Simulation summary

At the rev-vdW-DF2 level, RhCl(CO)2* + Si* → Rh(CO)2* + SiCl* on Rh(111) shows a Rh–Cl distance in the transition state, breaking bond of 2.34 Å, a transition-state Cl–Si distance for the bond being formed of 2.83 Å, an absolute value of the transition-state imaginary frequency, frozen slab of 32 1/cm, a net QTAIM charge on the adsorbate in the transition state of 0.36 e and a ZPE correction to Ea,fwd of -0.01 eV. At the rev-vdW-DF2 level, the reaction RhCl(PF3)2* + AlCl2* → Rh(PF3)2* + AlCl3* on the Al/Rh-terminated RhAl(110) surface shows a Rh–Cl distance in the transition state, breaking bond of 2.58 Å, a transition-state Cl–Al distance for the bond being formed of 3.15 Å, an absolute value of the transition-state imaginary frequency, frozen slab of 8 1/cm, a net QTAIM charge on the adsorbate in the transition state of -0.88 e and a ZPE correction to Ea,fwd of 0.00 eV. At the rev-vdW-DF2 level, the RhSi(011) surface process RhCl(PF3)2* + SiCl3* → Rh(PF3)2* + SiCl4* (terminating layer Si, MnP-type crystal, axis order b < a < c) (remark: further bonds break past the saddle) shows a Rh–Cl distance in the transition state, breaking bond of 2.82 Å, a transition-state Cl–Si distance for the bond being formed of 2.54 Å, an absolute value of the transition-state imaginary frequency, frozen slab of 154 1/cm, a net QTAIM charge on the adsorbate in the transition state of -1.26 e and a ZPE correction to Ea,fwd of -0.02 eV.